Calculated properties

Compound	Symmetry	Functional	Result
Ag<sub>5</sub>Pd<sub>4</sub>	No. 139	r2SCAN meta-GGA	nearest neighbours (Ag–Ag) 2.81 Å; nearest neighbours (Pd–Ag) 2.82 Å
GeLi<sub>2</sub>PbSe<sub>4</sub>	No. 8	r2SCAN meta-GGA	nearest neighbours (Ge–Se) 2.35 Å; nearest neighbours (Li–Se) 2.58 Å; nearest neighbours (Pb–Se) 2.98 Å
Br<sub>6</sub>CrSr<sub>2</sub>	No. 14	r2SCAN+U+rVV10	nearest neighbours (Cr–Br) 2.54 Å; nearest neighbours (Sr–Br) 3.09 Å
Y3Pt4Al4	Immm	r2SCAN meta-GGA	nearest neighbours (Pt–Al) 2.56 Å; nearest neighbours (Y–Pt) 2.95 Å
TlZnInSe3	P21/m	r2SCAN+rVV10	nearest neighbours (Zn–Se) 2.45 Å; nearest neighbours (In–Se) 2.70 Å; nearest neighbours (Tl–Se) 3.24 Å
ScBr<sub>3</sub> (scandium(III) bromide)	No. 12	r2SCAN+rVV10	nearest neighbours (Sc–Br) 2.64 Å
Ba<sub>3</sub>BiFe<sub>2</sub>O<sub>8</sub>	No. 164	r2SCAN+U	nearest neighbours (Fe–O) 1.78 Å; nearest neighbours (Bi–O) 2.23 Å; nearest neighbours (Ba–O) 2.40 Å
CdPd<sub>2</sub>Sm<sub>2</sub>	No. 127	r2SCAN meta-GGA	nearest neighbours (Pd–Pd) 2.79 Å; nearest neighbours (Sm–Pd) 2.89 Å; nearest neighbours (Pd–Cd) 3.04 Å
Bi<sub>2</sub>Se<sub>5</sub>Sr<sub>2</sub>	No. 164	r2SCAN+rVV10	nearest neighbours (Bi–Se) 2.87 Å; nearest neighbours (Sr–Se) 3.08 Å
Mg2HfNi9	R-3m	r2SCAN meta-GGA	nearest neighbours (Ni–Ni) 2.34 Å; nearest neighbours (Hf–Ni) 2.73 Å; nearest neighbours (Mg–Ni) 2.74 Å
AlRu<sub>3</sub>Ta<sub>2</sub>	No. 123	r2SCAN meta-GGA	nearest neighbours (Ru–Al) 2.66 Å; nearest neighbours (Ta–Ru) 2.68 Å
CaIr<sub>4</sub>La<sub>5</sub>	No. 12	r2SCAN meta-GGA	nearest neighbours (La–Ir) 2.82 Å; nearest neighbours (Ca–Ir) 3.18 Å
AlCo<sub>2</sub>	No. 65	r2SCAN meta-GGA	nearest neighbours (Co–Co) 2.41 Å; nearest neighbours (Co–Al) 2.46 Å
Ag<sub>3</sub>GaMg<sub>2</sub>	No. 10	r2SCAN meta-GGA	nearest neighbours (Ag–Ga) 2.74 Å; nearest neighbours (Mg–Ag) 2.81 Å
HfTiCAs	P63mc	r2SCAN meta-GGA	nearest neighbours (Ti–C) 2.24 Å; nearest neighbours (Hf–C) 2.29 Å; nearest neighbours (Ti–As) 2.59 Å
Al<sub>2</sub>GaV	No. 139	r2SCAN meta-GGA	nearest neighbours (Al–Al) 2.63 Å; nearest neighbours (V–Ga) 2.63 Å
NiP<sub>2</sub>Zr<sub>3</sub>	No. 62	r2SCAN meta-GGA	nearest neighbours (Ni–P) 2.22 Å; nearest neighbours (Zr–Ni) 2.67 Å; nearest neighbours (Zr–P) 2.69 Å
CuHg<sub>2</sub>O<sub>6</sub>Te	No. 12	r2SCAN meta-GGA	nearest neighbours (Te–O) 1.91 Å; nearest neighbours (Cu–O) 1.96 Å; nearest neighbours (Hg–O) 2.15 Å
SrCu2Au4	I4/mmm	r2SCAN meta-GGA	nearest neighbours (Cu–Cu) 2.61 Å; nearest neighbours (Au–Au) 2.79 Å; nearest neighbours (Sr–Au) 3.00 Å
BaCaNi	No. 11	r2SCAN+rVV10	nearest neighbours (Ni–Ni) 2.41 Å; nearest neighbours (Ca–Ni) 2.88 Å; nearest neighbours (Ba–Ni) 3.13 Å
FeInNNi<sub>2</sub>	No. 123	r2SCAN meta-GGA	nearest neighbours (Fe–N) 1.92 Å; nearest neighbours (Ni–N) 1.94 Å; nearest neighbours (Ni–In) 2.73 Å
CeCuBr<sub>6</sub>	C2/m, monoclinic	r2SCAN+rVV10	nearest neighbours (Cu–Br) 2.47 Å; nearest neighbours (Ce–Br) 2.72 Å
Sc2Cu4Zn5	Fmmm	r2SCAN meta-GGA	nearest neighbours (Zn–Zn) 2.42 Å; nearest neighbours (Cu–Zn) 2.44 Å; nearest neighbours (Sc–Cu) 2.83 Å
Ge<sub>2</sub>S<sub>3</sub>Sc<sub>6</sub>Se	No. 12	r2SCAN meta-GGA	nearest neighbours (Sc–S) 2.62 Å; nearest neighbours (Sc–Ge) 2.64 Å; nearest neighbours (Sc–Se) 2.74 Å
Ga<sub>3</sub>V<sub>5</sub>	No. 140	r2SCAN meta-GGA	nearest neighbours (Ga–Ga) 2.38 Å; nearest neighbours (V–V) 2.38 Å; nearest neighbours (V–Ga) 2.57 Å
Hf<sub>7</sub>Sc	No. 71	r2SCAN meta-GGA	nearest neighbours (Hf–Hf) 2.98 Å; nearest neighbours (Sc–Sc) 3.12 Å
Pd<sub>4</sub>Se	No. 114	r2SCAN meta-GGA	nearest neighbours (Pd–Se) 2.47 Å
Ga<sub>2</sub>Rh<sub>7</sub>Sr<sub>3</sub>	No. 166	r2SCAN meta-GGA	nearest neighbours (Rh–Ga) 2.51 Å; nearest neighbours (Rh–Rh) 2.68 Å; nearest neighbours (Sr–Rh) 3.15 Å; nearest neighbours (Sr–Ga) 3.20 Å
Am<sub>2</sub>LaN<sub>3</sub>	No. 12	r2SCAN meta-GGA	nearest neighbours (Am–N) 2.46 Å; nearest neighbours (La–N) 2.62 Å
C<sub>8</sub>H<sub>6</sub>FKO<sub>3</sub>	No. 14	r2SCAN+rVV10	nearest neighbours (H–C) 1.08 Å; nearest neighbours (C–O) 1.25 Å; nearest neighbours (C–F) 1.35 Å; nearest neighbours (K–O) 2.66 Å
Ca2ZnZrS5	Cmc21	r2SCAN meta-GGA	nearest neighbours (Zn–S) 2.25 Å; nearest neighbours (Zr–S) 2.50 Å; nearest neighbours (Ca–S) 2.82 Å
VCoSi	P21/m	r2SCAN meta-GGA	nearest neighbours (Co–Si) 2.23 Å; nearest neighbours (V–Si) 2.48 Å